Simulation summary

Task: estimate the HISS result for O interstitial near the amorphous HfO2/amorphous In2O3 interface (6.8 Å into the amorphous In2O3 from interface 1, bonded to 1 In + 2 O at charge +2, bonded to 4 In at charge -2) (remark: one site in one model; one charge is only metastable; the glass itself may hold the carrier; includes a wider rearrangement of the stack; the defect moves or rebonds away from this site; not converged with the cell's size; its depth differs with its charge; the same calculation in HSE06 missed its lab check).
Answer: Fermi level above the amorphous In2O3 VBM at which charge states 0 and -1 have equal formation energy 3.51 eV